First-principles data

[r2SCAN+rVV10] a-Si3N4 slab terminated by NH2 (4.3 nm⁻²) and NH (4.3 nm⁻²), reaction N-H* + HfCp(NMe2)3 → N-Hf(C5H5)(NMe2)2* + HNMe2 (HfCp(NMe2)3 = (cyclopentadienyl)tris(dimethylamido)hafnium) at a full inhibitor layer of butylamine (bound by BuNH2 → C4H11N*; 1.7 per nm²), supercell area of 1.16 nm² (remark: an unconfirmed saddle; one patch of a glass that a learned potential made; the slab has a lower form): shorter reacting H-N distance at the transition state = 1.29 Å, longer reacting H-N distance at the transition state = 1.31 Å, shorter reacting Hf-N distance at the transition state = 2.27 Å, longer reacting Hf-N distance at the transition state = 2.42 Å